{"formula": "freestanding (001)-oriented ZrO₂ thin film 7 cation layers thick, cut from the ferroelectric orthorhombic Pca2_1 phase", "case": "polar axis [001], no adsorbates, faces labeled by the initial (as-cut) polarization direction", "xc": "r2SCAN+rVV10", "remark": "not checked against measurements; the film left that phase as it relaxed, and what it became depends on the search", "slab energy in excess of the bulk crystal divided by the total area of both surfaces [J/m2]": 1.810, "E − E(bulk monoclinic P21/c) [meV per cation]": 465.6, "ΔE_vac (P+ surface minus P− surface) [eV]": 0.04}
{"formula": "freestanding (001)-oriented HfO₂ thin film 8 cation layers thick, cut from the ferroelectric orthorhombic Pca2_1 phase", "case": "[001] polar axis, adsorbate-free, equilibrium in-plane lattice, areas and face polarity taken before relaxation", "xc": "LDA on r2SCAN+rVV10 geometries", "remark": "not checked against measurements; the film left that phase as it relaxed, and what it became depends on the search", "slab energy in excess of the bulk crystal divided by the total area of both surfaces [J/m2]": 1.591, "E − E(bulk monoclinic P21/c) [meV per cation]": 373.8, "ΔE_vac (P+ surface minus P− surface) [eV]": 0.00}